HfZrSn2O8 [P-4m2] by LAK → me* 0.45 m0
2H-WSe2 [P63/mmc], +2% uniaxial strain along [1-100] by GFN1-xTB (tight binding) (remark: doubtful) → me* 0.64 m0
CrMoO6 [P21/m], ε_biax = -0.75% in the (001) plane by AM05 → me* 1.44 m0
ordered GeSe0.5Te0.5, nanosheet, uniaxial strain of +1% in the sheet plane, transverse to the shortest primitive vector by GLLB-SC → me* 0.56 m0
SrCaAsI [Pmm2], ε_biax = +1% in the (001) plane by optB88-vdW → me* 0.27 m0
LiBiMoO6 [Imma] by r2SCAN+rVV10 → me* 1.00 m0
Mg2Hg3STe4 [Cm] by PBE (remark: doubtful: the gap is so narrow that the bands may be inverted) → me* 0.04 m0
CaCd2P2 [P-3m1], +1% biaxial strain in the (0001) plane by PBEsol → me* 0.13 m0
MgCdZn2S4 [Pm] by PBEsol → me* 0.18 m0
TiSiC2 [P63mc], ε_biax = +1.6% in the (11-20) plane by WC → me* 0.69 m0
Li2MgSb2O7 [I4/mmm], 9 GPa by PBE (remark: doubtful) → me* 0.41 m0
ordered W0.75Mo0.25O3 [I4mm], ε_biax = -1% in the (001) plane by PW91 (remark: doubtful: the gap is so narrow that the bands may be inverted) → me* 0.23 m0
Ge2SiN4 [Cc], 8 GPa by PBE+D3(BJ) → me* 0.33 m0
lead zirconate (PbZrO3) [Amm2], uniaxially strained by -2.4% along [100], zero transverse strain by r2SCAN → me* 0.36 m0
B4NP3 [Pmm2] by PBEsol → me* 0.36 m0
NaLaTi2O6 [Amm2] by PBEsol (remark: doubtful) → me* 0.60 m0